WTeO6 (R32), 2 + 2 superlattice by r2SCAN meta-GGA (remark: doubtful: it includes the strain energy of another functional's geometry) -> E_form -1.60 eV atom⁻¹
Cd2Pb2SSeTe2 (#6), 1:1 superlattice by DFT (PBE) -> E_form -0.39 eV atom⁻¹
MgCdGe2As4 (#82), 1:1 superlattice by MACE-MPA-0 (machine-learned potential) -> G_VRH 19.66 GPa, Young's modulus E in the Hill approximation 52.67 GPa, highest phonon frequency at q = 0 for the cell used in the calculation 275.4 cm-1, Poisson's ratio (Hill) 0.340, longitudinal sound speed in the polycrystalline material 4.175 km/s, shear sound speed (polycrystalline) 2.057 km/s
TiTe2, sheet, two layers, parallel, Te over Ti by PBE+D3(BJ) -> density of electronic states g(E) within roughly 0.2 eV on either side of the Fermi level 0.485 states/eV per atom, binding energy per unit area between the two layers 0.511 J/m^2
In3Ga3P2As2Sb2 (#25), 1:1 superlattice by HSE06 hybrid DFT -> theoretical energy gap 0.60 eV
Ti2Pt2GeSi (#115) by DFT (PBE) -> cell volume per atom 17.5 A^3/atom
Ti2PdPtGeSi (#115), 2:2 superlattice by DFT-LDA (remark: doubtful) -> average electron effective mass 0.52 mₑ
CeCu2SiGe (#107) by DFT (PBE) -> density of electronic states g(E) within roughly 0.4 eV on either side of the Fermi level 1.161 states/eV per atom, spin polarisation near the Fermi level 45.17 %, largest local magnetic moment (spin contribution) 0.435 μ_B